First-principles data

rev-vdW-DF2//r2SCAN+rVV10 gives the reaction Hf* + 4 F* + 2 CH3COOH(g) → Hf vacancy + HfF2(CH3COO)2(g) + 2 HF(g) at a top Hf atom (originally bonded to 6 F; already out on the surface, 6.3 Å from its lattice site) on fluorinated monoclinic HfO2(-111), with 18.3 F per nm² (in a rebuilt form of the surface, 1.31 nm² cell) (remark: r2SCAN+rVV10 missed its lab check on which materials etch; the surface has many rebuilt forms, and lower ones may exist; the surface is metastable, as it has a lower form) an energy of the overall reaction per atom removed of 2.24 eV.

RPBE//r2SCAN+rVV10 gives the etch reaction MgF2(s) + 2 NH3(g) → Mg(NH2)2(g) + 2 HF(g) of bulk MgF2 crystal (space group P42/mnm) (remark: only r2SCAN+rVV10 has a lab check's verdict) an energy of the overall reaction per atom removed of 5.67 eV.

HSE06-D3(BJ)//r2SCAN+rVV10 gives the reaction Hf* + 4 F* + 4 SiBr4(g) → Hf vacancy + HfBr4(g) + 4 SiFBr3(g) at a top Hf atom (originally bonded to 6 F) on amorphous HfOF2 (periodic surface cell, 1.39 nm² in area) (remark: r2SCAN+rVV10 missed its lab check on which materials etch; one site of one small amorphous model) an energy of the overall reaction per atom removed of 1.34 eV.

rev-vdW-DF2//r2SCAN+rVV10 gives the reaction Ga* + 3 F* + Zn(C2H5)2(g) → Ga vacancy + GaF2(C2H5)(g) + ZnF(C2H5)(g) at a top Ga atom (originally bonded to 6 F) on sixfold-coordinated site on GaF3(01-12) (periodic surface cell, 2.01 nm² in area) (remark: r2SCAN+rVV10 missed its lab check on which materials etch) an energy of the overall reaction per atom removed of 2.85 eV.

rev-vdW-DF2//r2SCAN+rVV10 predicts that the reaction Sn* + 4 F* + 3 Si(CH3)3(OCH3)(g) → Sn vacancy + SnF(OCH3)3(g) + 3 SiF(CH3)3(g) at a top Sn atom (originally bonded to 6 F) on (001)-oriented SnF4 surface (periodic surface cell, 1.65 nm² in area) (remark: r2SCAN+rVV10 missed its lab check on which materials etch) has an energy of the overall reaction per atom removed of 2.50 eV.

rev-vdW-DF2//r2SCAN+rVV10 gives the etch reaction ZrF4(s) + 2 CF3COOH(g) → ZrF2(CF3COO)2(g) + 2 HF(g) of bulk ZrF4 crystal (space group C2/c) (remark: only r2SCAN+rVV10 has a lab check's verdict) an energy of the overall reaction per atom removed of 2.45 eV.

RPBE//r2SCAN+rVV10 predicts that the reaction Sn* + 4 F* + HI(g) → Sn vacancy + SnF3I(g) + HF(g) at a top Sn atom (originally bonded to 5 O and 1 F) on rutile-structured SnO2(110) after surface fluorination to 9.3 F/nm² (periodic surface cell, 1.29 nm² in area) (remark: r2SCAN+rVV10 missed its lab check on which materials etch; sensitive to the slab's thickness) has an energy of the overall reaction per atom removed of 1.94 eV.

r2SCAN+rVV10 predicts that the etch reaction 1/2 Y2O3(s) + 3 CH3COOH(g) → Y(CH3COO)3(g) + 1.5 H2O(g) of bulk Y2O3 crystal (space group Ia-3) has an energy of the overall reaction per atom removed of 0.38 eV.

rev-vdW-DF2//r2SCAN+rVV10 gives the reaction Pb* + 2 F* + 2 H(Me2amd)(g) → Pb vacancy + Pb(Me2amd)2(g) + 2 HF(g) (Me2amd = N,N'-dimethylacetamidinate) at a top Pb atom (originally bonded to 7 F) on β-PbF2(111) (1.35 nm² cell) (remark: r2SCAN+rVV10 missed its lab check on which materials etch; may include a rearrangement of the surface; the vacancy's form may be peculiar to r2SCAN+rVV10) an energy of the overall reaction per atom removed of 3.83 eV.

RPBE//r2SCAN+rVV10 gives the etch reaction CuCl(s) + NMe3(g) → CuCl(NMe3)(g) of bulk CuCl crystal (space group F-43m) (remark: only r2SCAN+rVV10 has a lab check's verdict) an energy of the overall reaction per atom removed of -0.21 eV.

rev-vdW-DF2//r2SCAN+rVV10 gives the etch reaction FeCl2(s) + TMEDA(g) → FeCl2(TMEDA)(g) (TMEDA = tetramethylethylenediamine) of bulk FeCl2 crystal (space group C2/m) (remark: only r2SCAN+rVV10 has a lab check's verdict) an energy of the overall reaction per atom removed of -0.16 eV.

r2SCAN+rVV10 gives the etch reaction BaF2(s) + 2 H(Me2amd)(g) → Ba(Me2amd)2(g) + 2 HF(g) (Me2amd = N,N'-dimethylacetamidinate) of bulk BaF2 crystal (space group Fm-3m) an energy of the overall reaction per atom removed of 5.45 eV.

rev-vdW-DF2//r2SCAN+rVV10 predicts that the etch reaction CuO(s) + 2 HCl(g) + NH3(g) → CuCl2(NH3)(g) + H2O(g) of bulk CuO crystal (space group P21/c) (remark: only r2SCAN+rVV10 has a lab check's verdict; r2SCAN+rVV10 distorts this crystal's cell) has an energy of the overall reaction per atom removed of -0.77 eV.

HSE06-D3(BJ)//r2SCAN+rVV10 gives the reaction Al* + 3 F* + 2 iPrOH(g) → Al vacancy + AlF(OiPr)2(g) + 2 HF(g) at a top Al atom (originally bonded to 3 O and 3 F) on fluorine-passivated α-Al2O3(0001) with 15.3 fluorine atoms per nm² (periodic surface cell, 1.37 nm² in area) (remark: r2SCAN+rVV10 missed its lab check on which materials etch) an energy of the overall reaction per atom removed of 5.49 eV.

rev-vdW-DF2//r2SCAN+rVV10 gives the reaction Hf* + 4 F* + 2 Hhfac(g) → Hf vacancy + HfF2(hfac)2(g) + 2 HF(g) at a top Hf atom (originally bonded to 6 F) on (-111)-oriented HfF4 surface (periodic surface cell, 1.78 nm² in area) (remark: r2SCAN+rVV10 missed its lab check on which materials etch) an energy of the overall reaction per atom removed of 2.05 eV.

r2SCAN+rVV10 predicts that the etch reaction MgCl2(s) + 2 H2O(g) → Mg(OH)2(g) + 2 HCl(g) of bulk MgCl2 (space group R-3m) has an energy of the overall reaction per atom removed of 4.48 eV.

RPBE//r2SCAN+rVV10 gives the reaction Sr* + 2 F* + 2 CF3COOH(g) → Sr vacancy + Sr(CF3COO)2(g) + 2 HF(g) at a top Sr atom (originally bonded to 7 F) on (111)-oriented SrF2 surface (periodic surface cell, 1.29 nm² in area) (remark: r2SCAN+rVV10 missed its lab check on which materials etch) an energy of the overall reaction per atom removed of 4.24 eV.

ωB97M-V//r2SCAN+rVV10 gives the reaction Al* + 3 F* + 2 Hacnac(g) → Al vacancy + AlF(acnac)2(g) + 2 HF(g) (acnac = 4-iminopent-2-en-2-olate) at a top Al atom (originally bonded to 5 F) on fivefold-coordinated site on the α-AlF3 (01-12) surface (periodic surface cell, 1.92 nm² in area) (remark: r2SCAN+rVV10 missed its lab check on which materials etch) an energy of the overall reaction per atom removed of 4.57 eV.

rev-vdW-DF2//r2SCAN+rVV10 predicts that the reaction Ti* + 4 F* + 2 HCOOH(g) → Ti vacancy + TiF2(HCOO)2(g) + 2 HF(g) at a top Ti atom (originally bonded to 4 O and 2 F) on fluorinated anatase TiO2(101) at an F density of 10.3 per nm² (periodic surface cell, 1.16 nm² in area) (remark: r2SCAN+rVV10 missed its lab check on which materials etch) has an energy of the overall reaction per atom removed of 3.68 eV.